Simulation summary

Calculations on KTaAs2 [I-42d, No. 122] with PBEsol yield a formation energy per atom of -0.1 eV/atom.

Calculations on PtAl4Si [P4/mmm, No. 123] with RPA@r²SCAN yield a formation energy per atom of -0.5 eV/atom.

Calculations on Li4Ba3SrP4 [C2/m, No. 12] with PBEsol yield a formation energy per atom of -1.0 eV/atom.

Calculations on Ti2RuAl5 [Cmmm, No. 65] with MS2 (remark: doubtful: it includes the strain energy of another functional's geometry) yield a formation energy per atom of -0.5 eV/atom.

Calculations on ordered HgS0.75Te0.25 [Pmn21, No. 31] with r²SCAN+D4 yield a formation energy per atom of -0.2 eV/atom.

With PET-OMat-S (machine-learned potential), we obtain for Y2GaAlN4 [I-4, No. 82] a formation energy per atom of -1.1 eV/atom.

Calculations on YZn2Al2 [I4/mmm, No. 139] with HSE06 (remark: doubtful: it includes the strain energy of another functional's geometry) yield a formation energy per atom of -0.4 eV/atom.

Calculations on half-Heusler ScPtSb [F-43m, No. 216] with MACE-MPA-0 (machine-learned potential) yield a formation energy per atom of -1.2 eV/atom.